DFT results

Compound & System & Method & Remark & Transition level above valence band of Si0.25Ge0.75 (+1/0) [eV] \\
\hline
regular Si-Si bond with added F near the interface of SiO$_2$ on relaxed Si$_{0.25}$Ge$_{0.75}$(001) & at a depth of 0.7 Å in the Si$_{0.25}$Ge$_{0.75}$ from interface 2 & TASK & one site in one model; a metastable level in HSE06; the same calculation in HSE06 missed its lab check & 0.10 \\